First-principles data

compound, space group, system, functional, remark, log10 of the vacancies per host atom needed to trap half of the F (100 °C), log10 of the vacancies per host atom needed to trap half of the F (400 °C), log10 of the vacancies per host atom needed to trap half of the F (800 °C)
orthorhombic MoN, Pnma, F trapped at a vacancy of N, r2SCAN+rVV10 on rescaled r2SCAN geometries, not checked against measurements, -52.2, -29.3, -18.7